Calculated properties

tetragonal CdIn2SiAs4 [I-42m], neutral point defect Cd_In, supercell size: 32 atoms by r2SCAN => average outward relaxation of the first-neighbor shell around the defect -0.007 Å, largest host-atom relaxation distance 0.032 Å
tetragonal Co2Cu2Al3 [I4mm], neutral point defect Co_Cu (next to 5 Al, 5 Co and 4 Cu), supercell size: 35 atoms by PBEsol => average outward relaxation of the first-neighbor shell around the defect -0.017 Å, largest host-atom relaxation distance 0.043 Å
cubic MgScNi4 [F-43m], neutral point defect v_Sc, supercell size: 24 atoms by r2SCAN => average outward relaxation of the first-neighbor shell around the defect -0.037 Å, largest host-atom relaxation distance 0.315 Å
MoCuAl10 [P-1], neutral Mo-on-Al antisite (next to 9 Al and 3 Mo), 36-atom cell by r2SCAN => average outward relaxation of the first-neighbor shell around the defect -0.007 Å, largest host-atom relaxation distance 0.102 Å
monoclinic Mg2Cd4Se3Te3 [Cm], neutral point defect v_Se (site 2 of 3), supercell size: 36 atoms by r2SCAN => average outward relaxation of the first-neighbor shell around the defect -0.172 Å, largest host-atom relaxation distance 0.838 Å
rhombohedral SrIrRh2Ga4 [R-3m], neutral point defect v_Ir, supercell size: 32 atoms by r2SCAN => average outward relaxation of the first-neighbor shell around the defect -0.112 Å, largest host-atom relaxation distance 0.284 Å
hexagonal K2NaBi [P63/mmc], neutral point defect v_Na, supercell size: 32 atoms by r2SCAN => average outward relaxation of the first-neighbor shell around the defect 0.127 Å, largest host-atom relaxation distance 0.204 Å
trigonal Y3AuAl3Si2 [P31m], neutral point defect Au_Y, supercell size: 54 atoms by r2SCAN => average outward relaxation of the first-neighbor shell around the defect -0.049 Å, largest host-atom relaxation distance 0.384 Å
tetragonal NbMo2Pt [P42/mmc], neutral point defect v_Mo, supercell size: 32 atoms by r2SCAN => average outward relaxation of the first-neighbor shell around the defect -0.040 Å, largest host-atom relaxation distance 0.129 Å
orthorhombic Hf2Zr2Al3 [Cmmm], neutral point defect Hf_Al (site 1 of 2), supercell size: 28 atoms by r2SCAN => average outward relaxation of the first-neighbor shell around the defect 0.034 Å, largest host-atom relaxation distance 0.050 Å
CeCo12B6 [R-3m], neutral Co vacancy (4-fold site), 38-atom cell by PBEsol => average outward relaxation of the first-neighbor shell around the defect -0.041 Å, largest host-atom relaxation distance 0.055 Å
CaAgAsO4 [Cmcm], neutral O vacancy (site 2 of 2), 28-atom cell by HSE06 => average outward relaxation of the first-neighbor shell around the defect 0.006 Å, largest host-atom relaxation distance 0.628 Å
rhombohedral Ca4Ag3Bi [R-3m], neutral point defect v_Ca (next to 7 Ag, 1 Bi and 6 Ca), supercell size: 32 atoms by PBEsol => average outward relaxation of the first-neighbor shell around the defect 0.020 Å, largest host-atom relaxation distance 0.445 Å
tetragonal Mg3WPt12 [P4/mmm], neutral point defect v_Pt (site 5 of 5), supercell size: 32 atoms by r2SCAN => average outward relaxation of the first-neighbor shell around the defect -0.053 Å, largest host-atom relaxation distance 0.157 Å
tetragonal V5GaB2 [I4/mcm], neutral point defect Va_V (14-fold site), supercell size: 32 atoms by r2SCAN => average outward relaxation of the first-neighbor shell around the defect -0.025 Å, largest host-atom relaxation distance 0.113 Å
rhombohedral SrPtCuZn [R3m], neutral point defect Zn_Pt, supercell size: 32 atoms by r2SCAN => average outward relaxation of the first-neighbor shell around the defect -0.024 Å, largest host-atom relaxation distance 0.088 Å
trigonal Zr3S4Te2 [P3m1], neutral point defect v_S (site 2 of 4), supercell size: 36 atoms by r2SCAN+D3(BJ) => average outward relaxation of the first-neighbor shell around the defect 0.040 Å, largest host-atom relaxation distance 0.052 Å
tetragonal Y2NiAl8 [P4/mmm], neutral point defect v_Al (site 2 of 3), supercell size: 33 atoms by r2SCAN => average outward relaxation of the first-neighbor shell around the defect -0.005 Å, largest host-atom relaxation distance 0.041 Å
ZnGaNO [Pmc21], neutral Zn-on-Ga antisite, 32-atom cell by r2SCAN => average outward relaxation of the first-neighbor shell around the defect 0.075 Å, largest host-atom relaxation distance 0.079 Å
tetragonal IrRh6Zn [P4/mmm], neutral point defect Ir_Zn, supercell size: 32 atoms by r2SCAN => average outward relaxation of the first-neighbor shell around the defect -0.013 Å, largest host-atom relaxation distance 0.035 Å
rhombohedral MgZnGa4O8 [R3m], neutral point defect Zn_Mg, supercell size: 56 atoms by r2SCAN => average outward relaxation of the first-neighbor shell around the defect 0.026 Å, largest host-atom relaxation distance 0.028 Å
cubic ScIrCoIn [F-43m], neutral point defect Sc_In, supercell size: 32 atoms by r2SCAN => average outward relaxation of the first-neighbor shell around the defect -0.044 Å, largest host-atom relaxation distance 0.053 Å
orthorhombic HfPtSi2 [Pmn21], neutral point defect v_Pt, supercell size: 32 atoms by r2SCAN => average outward relaxation of the first-neighbor shell around the defect -0.042 Å, largest host-atom relaxation distance 0.151 Å
orthorhombic Ag14GaSn [Amm2], neutral point defect v_Ag (site 1 of 7), supercell size: 32 atoms by r2SCAN => average outward relaxation of the first-neighbor shell around the defect -0.039 Å, largest host-atom relaxation distance 0.065 Å
monoclinic CdZn3S2Te2 [Pm], neutral point defect Te_Zn (site 3 of 3), supercell size: 32 atoms by HSE06 => average outward relaxation of the first-neighbor shell around the defect 0.257 Å, largest host-atom relaxation distance 0.656 Å
Sn3Si5 [P-4m2], neutral Si vacancy (next to 2 Si and 2 Sn), 32-atom cell by PBEsol => average outward relaxation of the first-neighbor shell around the defect -0.314 Å, largest host-atom relaxation distance 0.834 Å
trigonal KBaVF6 [P3m1], neutral point defect Va_F (site 2 of 2), supercell size: 27 atoms by r2SCAN => average outward relaxation of the first-neighbor shell around the defect 0.093 Å, largest host-atom relaxation distance 0.348 Å
tetragonal CaAg2GeSi [I4mm], neutral point defect v_Si, supercell size: 25 atoms by r2SCAN => average outward relaxation of the first-neighbor shell around the defect -0.052 Å, largest host-atom relaxation distance 0.151 Å
Hf3Rh2PdAl3 [P31m], neutral Al-on-Rh antisite, 27-atom cell by r2SCAN => average outward relaxation of the first-neighbor shell around the defect 0.064 Å, largest host-atom relaxation distance 0.117 Å
tetragonal AgGaGeSe4 [I-4], neutral point defect v_Ga, supercell size: 56 atoms by r2SCAN => average outward relaxation of the first-neighbor shell around the defect -0.550 Å, largest host-atom relaxation distance 0.932 Å
tetragonal Ti2VAu [P42/mmc], neutral point defect Va_Ti, supercell size: 32 atoms by r2SCAN => average outward relaxation of the first-neighbor shell around the defect -0.028 Å, largest host-atom relaxation distance 0.259 Å
orthorhombic ordered Sc0.5Al0.5N [Pmc21], neutral point defect v_N (4-fold site), supercell size: 32 atoms by PBEsol => average outward relaxation of the first-neighbor shell around the defect 0.017 Å, largest host-atom relaxation distance 0.287 Å